KRhO2 (space group R-3m), N substituting for O, 25% N
functional: r2SCAN meta-GGA
total spin moment ms of the cell: 1 Bohr magnetons
maximum local spin moment: 0.460 Bohr magnetons

MgO (space group P63mc), (11-20)-oriented surface, 6.5 Å film
functional: DFT (PBEsol)
surface energy per unit area: 1.41 J m-2
expt.: MgO (Fm-3m): mean surface energy 1 J/m² (298 K, in vacuum or inert gas)

Hf2PbC (space group P63/mmc), P substituting for C, 1 in 8
functional: DFT (PBEsol)
remark: doubtful
substitution energy: 0.39 eV

K2AuMnBr6 (space group P-1), Pb-on-K substitution (PbK), 1 in 6
functional: DFT (PBEsol)
a-axis lattice constant: 6.966 Å
cell length b: 7.067 Å
lattice constant c: 7.928 Å
lattice volume change on a per-atom basis: 0.645 %